Calculated properties

Q: What does DFT (r2SCAN) give for orthorhombic Ti3GaAl2 (space group Cmmm, No. 65)?
A: The volume is 15.8 Å³/atom.

Q: What does r²SCAN+rVV10 give for PrHIBr (space group P-3m1)?
A: The volume is 26.7 Å³/atom.

Task: estimate the r²SCAN+U result for monoclinic Sr2InUO6 (space group P21/c, No. 14).
Answer: volume 14.7 Å³/atom

Task: estimate the DFT (r2SCAN) result for orthorhombic Co2Al (space group Cmcm, No. 63).
Answer: volume 11.4 Å³/atom

Task: estimate the DFT (r2SCAN) result for Ca2PdSi2 (space group C2/m).
Answer: volume 20.8 Å³/atom

Task: estimate the DFT (r2SCAN) result for SrNi2Sn2 (space group C2/m).
Answer: volume 21.5 Å³/atom

Task: estimate the r²SCAN+U result for trigonal K3Mg2CoF9 (space group P-3m1, No. 164).
Answer: volume 12.9 Å³/atom

Q: What does DFT (r2SCAN) give for HfCo4B4 (space group P42/n)?
A: The volume is 9.1 Å³/atom.

Q: What does DFT (r2SCAN) give for 6H-BaTcO3 (space group P63/mmc)?
A: The volume is 13.6 Å³/atom.

Task: estimate the DFT (r2SCAN) result for tetragonal AgCr2PaO8 (space group I-4m2, No. 119).
Answer: volume 13.3 Å³/atom

Q: What does DFT (r2SCAN) give for orthorhombic MnNi4Pt5 (space group Pmmm, No. 47)?
A: The volume is 13.4 Å³/atom.

Task: estimate the r²SCAN+rVV10 result for C8H5F3O2 (space group P21/c).
Answer: volume 9.7 Å³/atom

Task: estimate the r²SCAN+rVV10 result for orthorhombic RbPbGaSe3 (space group Cmcm, No. 63).
Answer: volume 30.8 Å³/atom

Q: What does DFT (r2SCAN) give for orthorhombic Ca4Cu3Si (space group Pmm2, No. 25)?
A: The volume is 24.0 Å³/atom.

Task: estimate the DFT (r2SCAN) result for Ba2Ru2Ge2N (space group C2/m).
Answer: volume 22.5 Å³/atom

Task: estimate the DFT (r2SCAN) result for Ca3Pu2MoN6 (space group C2/m).
Answer: volume 13.8 Å³/atom